With r2SCAN, we obtain for Ag3Sn2Ge3P6 (I-43m) an elastic shear modulus of 37 GPa and a Young's modulus (Y) of 94 GPa. Calculations on NaGa2Sn2 (I4/mmm) with r2SCAN+rVV10 yield a volume of 25.9 Å³/atom. Calculations on the (041) surface of Sr3Pd2P3 (Cmcm) with r2SCAN yield a work function Φ of 3.04 eV. Calculations on half-Heusler ThPtSn with HSE06 yield a calculated band-gap energy of 1.06 eV. Calculations on the (110) surface of Mn2Ga5 (P4/mbm) with r2SCAN yield a surface formation energy of 1.08 J/m2. With r2SCAN+U+rVV10, we obtain for the Li$_2$Mn$_2$Si$_2$O$_7$(100) surface (No. 40) a surface formation energy of 0.74 J/m2. Calculations on the Cu$_2$BeGeS$_4$(001) surface (No. 121) with r2SCAN yield an ionisation energy of 4.70 eV. Calculations on Mg3TeSe2 (Cc) with Boltzmann equation in r2SCAN+rVV10 yield a proportion of κ$_L$ due to wave-like phonon tunnelling at 300 K (Boltzmann equation, r2SCAN) of 1.19 %, a κ$_L$,max/κ$_L$,min at 300 K (r2SCAN, BTE) of 1.17, a lowest principal lattice thermal conductivity at 300 K from the phonon Boltzmann equation with r2SCAN force constants of 8.75 W/mK, a ⟨Γ/ω⟩ (phonon BTE, r2SCAN, 300 K) of 0.71 % and an average lattice thermal conductivity at 300 K from the Boltzmann transport equation with r2SCAN of 9.67 W/mK.